BeZnSn2As4 (space group I-4), self-trapped electron
functional: DFT-r2SCAN
remark: no self-trapped carrier was found
trapping energy: 0.00 eV

Ag2(NO3)Br (space group Pnma), self-localized hole
functional: DFT-r2SCAN
remark: By its imaginary polar vibration the perfect crystal would distort at 0 K, and these numbers are for the undistorted form
trapping energy: 0.49 eV
level above valence band: 1.41 eV
distortion energy: 0.92 eV
hopping barrier: 0.22 eV

Cs3AsS4 (space group Pnma), self-localized hole
functional: r²SCAN+rVV10
trapping energy: 0.51 eV
level above valence band: 1.48 eV
distortion energy: 0.97 eV

orthorhombic perovskite ScAlO3, self-localized hole
functional: DFT-r2SCAN
trapping energy: 0.43 eV
level above valence band: 1.77 eV
distortion energy: 1.34 eV

hexagonal Y2O2S, self-localized hole
functional: DFT-r2SCAN
remark: no self-trapped carrier was found
trapping energy: 0.00 eV

LiGeSe2 (space group P-1), self-localized hole
functional: DFT-r2SCAN
trapping energy: 0.41 eV
level above valence band: 1.37 eV
distortion energy: 0.96 eV

Au2O(SeO3)2 (space group Pba2), self-localized electron
functional: r²SCAN+rVV10
trapping energy: 0.14 eV
level below conduction band: 0.78 eV
distortion energy: 0.64 eV
hopping barrier: 0.14 eV

CdPtGeO5 (space group C2/c), self-trapped hole
functional: DFT-r2SCAN
remark: no self-trapped carrier was found
trapping energy: 0.00 eV

LiNbO2 (space group R3m), self-localized hole
functional: DFT-r2SCAN
remark: no self-trapped carrier was found
trapping energy: 0.00 eV

Li3SbO4 (space group P2/c), self-localized electron
functional: DFT-r2SCAN
trapping energy: 0.50 eV
level below conduction band: 2.26 eV
distortion energy: 1.76 eV
hopping barrier: 0.44 eV

Sr3GaN3 (space group P6_3/m), self-localized electron
functional: DFT-r2SCAN
remark: no self-trapped carrier was found
trapping energy: 0.00 eV

Cu2CdSnSe3S (space group Cm), self-localized hole
functional: DFT-r2SCAN
remark: no self-trapped carrier was found
trapping energy: 0.00 eV

Ag2CuAsO4 (space group P1), self-localized electron
functional: DFT-r2SCAN
remark: no self-trapped carrier was found
trapping energy: 0.00 eV

half-Heusler TiCoSb (space group F-43m), self-trapped hole
functional: DFT-r2SCAN
remark: no self-trapped carrier was found
trapping energy: 0.00 eV

beta-NaFeO2-type ZnGeN2, self-localized hole
functional: DFT-r2SCAN
remark: no self-trapped carrier was found
trapping energy: 0.00 eV

Hf2ON2 (space group P1), self-localized hole
functional: DFT-r2SCAN
trapping energy: 0.25 eV
level above valence band: 0.69 eV
distortion energy: 0.44 eV

Ag4HgGe2S7 (space group Cc), self-localized hole
functional: DFT-r2SCAN
remark: no self-trapped carrier was found
trapping energy: 0.00 eV

DyBi2O4I (space group P4/mmm), self-trapped electron
functional: DFT-r2SCAN
remark: no self-trapped carrier was found
trapping energy: 0.00 eV

antiperovskite Sr3BiN, self-localized hole
functional: r²SCAN+rVV10
remark: no self-trapped carrier was found
trapping energy: 0.00 eV

C17H15CdNO6 (space group C2/c), self-localized electron
functional: r²SCAN+rVV10
remark: the carrier may be free
trapping energy: 0.28 eV
level below conduction band: 0.57 eV
distortion energy: 0.29 eV

Sr3CaO4 (space group Cmmm), self-localized hole
functional: DFT-r2SCAN
trapping energy: 0.36 eV
level above valence band: 1.49 eV
distortion energy: 1.13 eV
hopping barrier: 0.06 eV

Al2CS (space group P-4m2), self-trapped hole
functional: DFT-r2SCAN
remark: no self-trapped carrier was found
trapping energy: 0.00 eV

α-AgGaO2 (space group R-3m), self-trapped hole
functional: DFT-r2SCAN
remark: no self-trapped carrier was found
trapping energy: 0.00 eV

Ba2OTe (space group P4/nmm), self-localized hole
functional: r²SCAN+rVV10
trapping energy: 0.08 eV
level above valence band: 0.75 eV
distortion energy: 0.67 eV